Computed values

HSE06 hybrid DFT predicts that the Sn2HgBi2(100) surface (P4/mbm) (8.6 Å film) (remark: doubtful: it includes the strain energy of another functional's geometry) has a surface energy of 0.2 J/m². r2SCAN meta-GGA predicts that a thin (10-10)-oriented layer of AlSiO3 (about 8 Å thick (on the ordered crystal's own axes), with Te for the outermost O) has an electron affinity of 2.8 eV. r2SCAN meta-GGA predicts that a Fe-for-vanadium substitution in vanadium monoselenide (VSe) (Cmcm) (1 in 16) has a lattice constant a of 3.833 Å, a lattice constant b of 6.387 Å, a lattice constant c of 6.027 Å, a mean distance from the doped site to its 6 nearest neighbours of 2.638 Å and a change in volume per atom of -0.164 %. GGA-PBEsol gives O substituting for N (site 1 of 7) in Ta3Nb4N7 (Amm2) (7.14% O) a density of states within about 0.4 eV of the Fermi level of 0.138 states/eV per atom.